{"compound": "rutile TiO2 with 1 Y for Ti and 1 P for Ti in 16 formula units", "system": "lowest arrangement found, stress-free, space group P1", "method": "r2SCAN+rVV10", "remark": "not checked against measurements; the rutile cell can't hold a distortion that may lower it", "effective coordination number (ECoN) of Y": 5.9, "Δr_max(Y) from the ideal site [angstrom]": 0.37, "mean bond distance around P [angstrom]": 1.544, "minimum bond length around P [angstrom]": 1.529, "effective coordination number (ECoN) of P": 4, "Δr_max(P) from the ideal site [angstrom]": 0.66}